When a silicon atom occupying a phosphorus lattice site (Si_P) in LaP7 in P2_1/c is calculated with the study of a defect (r2SCAN, along one configuration coordinate), the defect's Huang-Rhys factor is 8.1 and the room-temperature width of the acceptor's emission band is 0.28 eV. When Ga3Rh4Y in P4/mmm is calculated with r²SCAN, the volume is 15.0 Å³/atom. We ran r²SCAN on Ga7NiCu8O16 in P1 and found that its net moment is 0.09 μB/atom. We ran r²SCAN on InBaAs in Pnma and found that its energy of formation is -1.01 eV/atom. When the Ge3As2Te6(0001) surface in R-3m is calculated with HSE06, as a correction to r2SCAN+rVV10, the ionisation energy by HSE06 is 4.43 eV and the electron affinity by HSE06 is 4.10 eV. Measurements on PbSe (cubic, Fm-3m) find a band gap of 0.28 eV (298 K). When lead selenide in Cmcm is calculated with HSE06, the calculated band gap is 1.33 eV. We ran r2SCAN+rVV10 on BiGa2S4 in P4/nnc and found that its hole mass in the lightest direction is 1.83 mₑ, its hole mass in the heaviest direction is 4.22 mₑ, its distance from the holes' edge to the other spin's is 0.00 eV and its holes' distance to the next band at their edge is 0.00 eV. When CaZn2Sb2 in P-3m1 is calculated with r2SCAN+rVV10, the bulk modulus is 53 GPa.